{"formula": "InGaZnO₄ quenched into the amorphous state at 270 K ps⁻¹", "case": "O atom (bonded to 1 Ga and 2 Zn; 3.74 Å from the defect) at interstitial H (charge -1; as a hydroxyl; nearest metals Ga at 2.3 Å, Ga at 2.6 Å, In at 2.9 Å, Ga at 2.9 Å and Zn at 3.0 Å)", "xc": "LAK on r²SCAN geometries", "remark": "such values missed their lab check; a learned potential made the glass; metals trap two of the electrons, and in HSE06 such forms are almost never as stable as charge +1; includes a lasting rearrangement of the glass", "¹⁷O quadrupolar coupling constant C_Q [MHz]": 4.60}